Calculated properties

| Crystal | Space group | Case | Method | Remark | Result |
|---|---|---|---|---|---|
| orthorhombic PdPt$_2$AgO$_6$ | #65 | +0.8% biaxial strain in the (001) plane | PET-MAD-S 1.6 (machine-learned potential) | - | atomic volume 11.7 Å^3/atom |
| tetragonal ordered In$_{0.5}$Ga$_{0.5}$Sb | #123 | +1% uniaxial strain along [110] | PET-OMat-S (machine-learned potential) | - | energy relative to the unstrained structure 0.817 meV/atom; σ (uniaxial, tension positive) 0.968 GPa |
| rhombohedral Ca$_4$RuO$_6$ | #167 | -1.6% uniaxial strain along [0001] | r²SCAN | - | total magnetic moment per atom 0.18 Bohr magnetons per atom |
| rhombohedral IrAlF$_6$ | #148 | - | DSH | - | computed bandgap energy 7.53 eV |
| tetragonal Zn$_8$Sn | #139 | - | PET-OMat-S (machine-learned potential) | - | lowest optical phonon frequency at Γ (imaginary shown as negative) 32.40 cm⁻¹ |
| BeHgSiSe4 | I-4 | on the lattice of BeHgGeSe4 | GGA-PBEsol | - | isotropic shear modulus μ (Hill approximation) 23.80 GPa; Hill Young's modulus E$_H$ 59.51 GPa; second-order elastic constant C$_{11}$ 60.32 GPa; second-order elastic constant C$_{12}$ 25.23 GPa; second-order elastic constant C$_{13}$ 31.58 GPa |
| Cd5Hg3S8 | P3m1 | -0.8% biaxial strain in the (11-20) plane | r²SCAN | - | lattice parameter a 4.166 Å; cell parameter along the c axis 26.98 Å; crystal density 5.766 g/cm³; mean NN distance 2.548 Å; d$_{min}$(Hg–first shell) 2.558 Å; first-shell Hg bond distance (max.) 2.572 Å |
| tetragonal CuAlSiTe$_4$ | #82 | - | GLLB-SC | - | computed bandgap energy 2.04 eV |
| FePdN2 | I-42d | - | PET-OMat-S (machine-learned potential) | - | atomic volume 11.2 Å^3/atom |
| YTaO4 | P-4m2 | - | r²SCAN | - | lowest optical phonon frequency at Γ (imaginary shown as negative) -178.9 cm⁻¹ |
| orthorhombic Ir$_6$NiRu | #65 | - | r²SCAN | - | first-shell Ru bond distance (max.) 2.695 Å |
| orthorhombic ordered In$_{0.5}$Al$_{0.5}$S | #62 | - | r2SCAN+rVV10 | - | directional harmonic mean hole mass ⟨1/m$_h$*⟩⁻¹ 0.440 m_e; energy per atom referenced to the I4/mcm structure 132.6 meV/atom |
| orthorhombic Ga$_7$N$_3$As$_3$Sb | #44 | +2% uniaxial strain along [100], other dimensions held | PET-MAD-S 1.6 (machine-learned potential) | - | energy relative to the unstrained structure 3.357 meV/atom; σ (uniaxial, tension positive) 2.996 GPa |
| orthorhombic MoRh$_2$Pt | #25 | +2.25% uniaxial strain along [010] | GGA-PBEsol | - | electronic density of states near the Fermi level (within about 0.2 eV) 1.070 states/eV per atom; mean magnitude of the group velocity on the Fermi surface 3.599 10⁵ m/s; energy relative to the unstrained structure 8.457 meV/atom; σ (uniaxial, tension positive) 8.478 GPa |
| calcium ferrite-type CaAl$_2$O$_4$ | #62 | -3% biaxial strain in the (001) plane | HSE | - | computed bandgap energy 6.53 eV |
| orthorhombic AgZn$_5$ | #65 | -0.75% uniaxial strain along [010] | rev-vdW-DF2 | - | electronic density of states near the Fermi level (within about 0.2 eV) 0.301 states/eV per atom |
| hexagonal MgYAg$_2$ | #194 | - | HSE | - | electronic density of states near the Fermi level (within about 0.2 eV) 0.559 states/eV per atom |
| trigonal Ge$_4$SiC | #156 | at 15 GPa | GFN1-xTB (tight binding) | - | atomic volume 17.2 Å^3/atom |
| monoclinic MgGeAl$_2$In$_2$Se$_8$ | #8 | on the lattice of MgGeAl2In2S8 | r²SCAN | - | mean NN distance 2.410 Å; average distance from the Se site to the atoms in its nearest-neighbour shell 2.527 Å |
| C4H5BrClN3 | P-1 | at 1.5 GPa | HSE06+D3(BJ) | - | computed bandgap energy 3.30 eV |
| Sn6Se5S | P-62m | - | HSE | - | computed bandgap energy 0.00 eV |
| tetragonal Ca$_2$Li$_2$STeF$_2$ | #99 | - | vdW-DF3-opt1 | - | isotropic shear modulus μ (Hill approximation) 30.74 GPa; Hill Young's modulus E$_H$ 77.45 GPa; second-order elastic constant C$_{11}$ 114.9 GPa; second-order elastic constant C$_{12}$ 18.41 GPa; second-order elastic constant C$_{13}$ 33.83 GPa |
| trigonal Na$_2$CdSTe | #156 | - | PET-OMat-S (machine-learned potential) | - | atomic volume 27.2 Å^3/atom |
| monoclinic C$_6$H$_2$F$_4$ | #14 | - | rVV10 | - | lowest optical phonon frequency at Γ (imaginary shown as negative) 32.27 cm⁻¹ |
| hexagonal HfCuIn | #189 | +1.5% biaxial strain in the (0001) plane | r²SCAN | - | lattice parameter a 6.907 Å; cell parameter along the c axis 3.959 Å; crystal density 10.87 g/cm³; mean NN distance 2.700 Å; d$_{min}$(Hf–first shell) 2.869 Å; first-shell Hf bond distance (max.) 3.596 Å |
| tetragonal Cs$_2$NbO$_3$F | #107 | - | SevenNet-0 (machine-learned potential) | without LO-TO splitting | maximum zone-center phonon frequency (no LO-TO splitting) 780 cm⁻¹ |
| hexagonal TaGe | #194 | - | GGA-PBEsol | - | electronic density of states near the Fermi level (within about 0.2 eV) 0.485 states/eV per atom; mean magnitude of the group velocity on the Fermi surface 5.934 10⁵ m/s; energy per atom referenced to the P213 structure 171.2 meV/atom |
| cubic Ti$_6$RhPd | #200 | on the lattice of V6RhPd | HSE | - | isotropic shear modulus μ (Hill approximation) 33.94 GPa; Hill Young's modulus E$_H$ 98.06 GPa; second-order elastic constant C$_{11}$ 354.5 GPa; second-order elastic constant C$_{12}$ 263.6 GPa; second-order elastic constant C$_{44}$ 27.89 GPa; Poisson's ratio (Voigt–Reuss–Hill average) 0.444 |
| tetragonal TaV$_2$Ti$_2$Si$_{10}$ | #139 | - | MACE-MPA-0 (machine-learned potential) | without LO-TO splitting | maximum zone-center phonon frequency (no LO-TO splitting) 384 cm⁻¹ |
| anosovite-type Ta$_3$N$_5$ | - | - | r2SCAN0 | - | computed bandgap energy 3.17 eV |
| ZrTeS4 | P2/m | - | vdW-DF3-opt1 | - | computed bandgap energy 0.95 eV |
| monoclinic Ca$_4$SbBr$_5$ | #12 | - | rSCAN | - | computed smallest valence-to-conduction band gap at the same k-point 1.720 eV |